Simulation summary

r2SCAN-D4//ωB97X-D3(BJ) predicts that the gas-phase protolysis TiCpCl3 + CH3OH → Ti(CH3O)Cl3 + CpH (remark: the same calculation in ωB97M-V missed its lab check on transition metals' reaction enthalpies) has a reaction enthalpy at 298 K of 0.6 kJ/mol.

PBE0-D3(BJ)//ωB97X-D3(BJ) gives the gas-phase ligand exchange Ti(N(CH3)2)3Cp + Si2H6 → TiH(N(CH3)2)2Cp + CH3N(CH3)SiH2SiH3 (remark: not checked against measurements) a reaction enthalpy at 298 K of 35.0 kJ/mol.